DFT results

1. hexagonal GaNi2La(10-10) slab [P63/mmc], d_slab = 3.6 Å: r2SCAN meta-GGA surface energy 1.56 J m⁻²